DFT results

optB88-vdW predicts that SnGeO2 (Cmc21) (at 3 GPa) has an electron effective mass of 0.33 m_e.

PBE gives Cd2InGaO5 (P6_3/mmc) (remark: doubtful: the gap is so narrow that the bands may be inverted) an electron effective mass of 0.10 m_e.

r²SCAN gives rock-salt CsF (Fm-3m) (pressure: 3 GPa) an electron effective mass of 0.56 m_e.

rSCAN predicts that InPO4 (Pnma) has an electron effective mass of 0.41 m_e.